In5P2As3 (100) surface (space group C2, no. 5), 14.2 Å film
functional: HSE06
mean nearest-neighbor separation: 2.577 Å
film thickness (nucleus to nucleus): 13.16 Å
closest atom–atom distance: 2.388 Å

Rh5Ge3 (100) surface (space group Pbam, no. 55), 10.8 Å film
functional: r2SCAN
mean nearest-neighbor separation: 2.439 Å
film thickness (nucleus to nucleus): 9.732 Å
closest atom–atom distance: 2.396 Å

MgAgCl3 (10-10) surface (space group P-31m, no. 162), 5.7 Å film
functional: r2SCAN
mean nearest-neighbor separation: 2.377 Å
film thickness (nucleus to nucleus): 4.598 Å
closest atom–atom distance: 2.308 Å

gadolinium niobate (010) surface (space group P2/c, no. 13), 10.9 Å film
functional: PBEsol
mean nearest-neighbor separation: 1.935 Å
film thickness (nucleus to nucleus): 10.13 Å
closest atom–atom distance: 1.829 Å